Crystal  System  Functional  Remark  Difference between the polarities in the two interfaces' mean electron barrier (polarized up minus down) [eV]
a shorted capacitor of wurtzite Al0.67Sc0.33N (0001) on Pt(111) and under Au(111)  8 cation planes thick, ordered alloy with zigzag chains of the rarer cation, fcc Pt and fcc Au strained to fit the film, abrupt single-domain model  TASK on r²SCAN+rVV10 geometries  not checked against measurements  -0.71